{"compound": "interstitial Ru in amorphous Ni50Ta50", "system": "largest interstitial voids as initial sites, relaxed, arithmetic mean over sites", "method": "PBEsol on r2SCAN geometries", "remark": "the same calculation in r2SCAN missed its lab check; a learned potential made the glass; single hops understate the barrier to diffusion", "minimum single-hop barrier [eV]": 1.38}
{"compound": "interstitial Cu in amorphous Ru37Ta37N26", "system": "largest interstitial voids as initial sites, relaxed, arithmetic mean over sites", "method": "r²SCAN", "remark": "this method missed its lab check; a learned potential made the glass; single hops understate the barrier to diffusion", "minimum single-hop barrier [eV]": 1.12, "E_sol at the saddle point of the easiest hop, referenced to bulk Cu [eV]": 2.33}
{"compound": "interstitial Sn in amorphous TiSi", "system": "largest interstitial voids as initial sites, relaxed, arithmetic mean over sites", "method": "r²SCAN", "remark": "this method missed its lab check; a learned potential made the glass; other atoms move most in some hops; single hops understate the barrier to diffusion", "minimum single-hop barrier [eV]": 1.71, "E_sol at the saddle point of the easiest hop, referenced to bulk Sn [eV]": 2.99}
{"compound": "interstitial Au in amorphous W4N", "system": "largest interstitial voids as initial sites, relaxed, arithmetic mean over sites", "method": "PBEsol on r2SCAN geometries", "remark": "the same calculation in r2SCAN missed its lab check; a learned potential made the glass; some hops end in hardly any well; single hops understate the barrier to diffusion", "minimum single-hop barrier [eV]": 2.05, "E_sol at the saddle point of the easiest hop, referenced to bulk Au [eV]": 3.11}
{"compound": "interstitial Hf in amorphous TiN", "system": "largest interstitial voids as initial sites, relaxed, arithmetic mean over sites", "method": "r²SCAN", "remark": "this method missed its lab check; a learned potential made the glass; the glass settled further at some sites; single hops understate the barrier to diffusion", "minimum single-hop barrier [eV]": 1.96, "E_sol at the saddle point of the easiest hop, referenced to bulk Hf [eV]": 1.09}
{"compound": "interstitial Al in amorphous Ru50Zr50", "system": "largest interstitial voids as initial sites, relaxed, arithmetic mean over sites", "method": "RPBE on r2SCAN geometries", "remark": "the same calculation in r2SCAN missed its lab check; a learned potential made the glass; single hops understate the barrier to diffusion", "minimum single-hop barrier [eV]": 1.04}
{"compound": "an extra Sb atom in amorphous Ti42C17N41", "system": "relaxed from the largest voids, mean over sites", "method": "PBEsol on r2SCAN geometries", "remark": "the same calculation in r2SCAN missed its lab check; a learned potential made the glass; some hops end in hardly any well; single hops understate the barrier to diffusion", "minimum single-hop barrier [eV]": 1.69, "E_sol at the saddle point of the easiest hop, referenced to bulk Sb [eV]": 2.79}
{"compound": "interstitial Ag in amorphous TiN", "system": "largest interstitial voids as initial sites, relaxed, arithmetic mean over sites", "method": "PBEsol on r2SCAN geometries", "remark": "the same calculation in r2SCAN missed its lab check; a learned potential made the glass; the glass settled further at some sites; other atoms move most in some hops; single hops understate the barrier to diffusion", "minimum single-hop barrier [eV]": 1.86, "E_sol at the saddle point of the easiest hop, referenced to bulk Ag [eV]": 3.53}